indium gallium zinc oxide (ZnInGaO4) (space group R3m), Zn-site Ca, ordered approximant, 1×10²⁶ neutral defects/m³; r2SCAN + T-matrix and Boltzmann transport (remark: this method missed its lab check; the real, disordered material conducts heat much less well); mean inverse phonon lifetime at 0.5 THz from defect-induced force-constant changes alone: 0.040 ns⁻¹; mean inverse phonon lifetime at 1 THz from defect-induced force-constant changes alone: 0.67 ns⁻¹; mean inverse phonon lifetime at 1.5 THz from defect-induced force-constant changes alone: 6.2 ns⁻¹